{"compound": "Mg2SnSe4", "space_group": "Fd-3m", "method": "MS0", "ΔEf [eV/atom]": -0.89}
{"compound": "Fe2Ru9Pd", "space_group": "P4/mmm", "method": "PET-OMat-S (machine-learned potential)", "ΔEf [eV/atom]": 0.18}
{"compound": "LiCu2TaSeS3", "space_group": "Ima2", "method": "MACE-MPA-0 (machine-learned potential)", "ΔEf [eV/atom]": -0.78}
{"compound": "Ti7Co", "space_group": "Im-3m", "method": "DFT (PBEsol)", "ΔEf [eV/atom]": 0.01}
{"compound": "Rb2Na2Ag2SbP", "space_group": "Pm", "method": "PET-MAD-S 1.6+D3(BJ) (machine-learned potential)", "ΔEf [eV/atom]": -0.42}
{"compound": "Cs4Se2TeS3", "space_group": "Cc", "system": "P1 site ordering, fraction of unlike pairs = 38%", "method": "PET-MAD-S 1.6 (machine-learned potential)", "remark": "doubtful: a label or description may not fit the structure that was computed", "ΔEf [eV/atom]": -0.98}
{"compound": "Ti3NbCo4", "space_group": "R-3m", "method": "DFT (PBEsol)", "ΔEf [eV/atom]": -0.33}
{"compound": "HgAlInS2Te2", "space_group": "C2", "method": "PBEsol+D3(BJ)", "ΔEf [eV/atom]": -0.51}
{"compound": "GaBiTe2", "space_group": "R-3m", "method": "DFT (PBEsol)", "ΔEf [eV/atom]": -0.20}
{"compound": "YSbSe3", "space_group": "Cc", "method": "DFT-LDA", "remark": "doubtful: it includes the strain energy of another functional's geometry", "ΔEf [eV/atom]": -1.02}
{"compound": "Pt4FeZn3", "space_group": "I4/mmm", "method": "SevenNet-l3i5 (machine-learned potential)", "ΔEf [eV/atom]": -0.44}
{"compound": "MgVGaO4", "space_group": "Imma", "method": "DFT (r2SCAN)", "ΔEf [eV/atom]": -2.61}
{"compound": "Pb3S2Se", "space_group": "P63/mmc", "method": "vdW-DF3-opt1", "remark": "doubtful: it includes the strain energy of another functional's geometry", "ΔEf [eV/atom]": -0.50}
{"compound": "ZrNbGa4", "space_group": "P6/mmm", "method": "r2SCAN+SOC", "ΔEf [eV/atom]": -0.28}
{"compound": "Co4CdIn3", "space_group": "P4/mmm", "method": "DFT (r2SCAN)", "ΔEf [eV/atom]": 0.30}
{"compound": "InSbO2", "space_group": "R-3m", "method": "DFT (PBEsol)", "ΔEf [eV/atom]": -1.23}